{"compound": "AlN(10-10) (clean surface)", "system": "etch step SF6(g) → 3 F (each on 1 Al) + SF3 (on 1 N) (SF6 breaking its S-F bond), cell area 0.93 nm²", "method": "r2SCAN+rVV10", "fluorine–sulfur separation in the transition state for the bond that breaks [Å]": 1.72, "lower bound on the magnitude of the TS imaginary frequency [cm-1]": 531}